Simulation summary

formula, space group, case, functional, calculated bandgap [eV]
Zr2Ni7, C2/m, "(001) surface, 6.0 Å film", HSE06 hybrid DFT, 0.00